- CuPt-ordered GaAlAs2 [R3m], +3% uniaxial strain along [0001]: GFN1-xTB (tight binding) minimum optical phonon frequency ω_min at the Γ point (imaginary modes negative) 47.88 cm⁻¹
- ordered Cd0.5Zn0.5Se [R3m], under biaxial strain of +2% in the (0001) plane, other dimensions fixed: vdW-DF-cx minimum optical phonon frequency ω_min at the Γ point (imaginary modes negative) 45.02 cm⁻¹
- CuPt-ordered InP0.5As0.5, uniaxial strain ∥ [0001]: +1%: PET-OMAD-S (machine-learned potential) minimum optical phonon frequency ω_min at the Γ point (imaginary modes negative) 48.14 cm⁻¹
- Hg3S2Se [I-4m2]: LDA minimum optical phonon frequency ω_min at the Γ point (imaginary modes negative) 21.07 cm⁻¹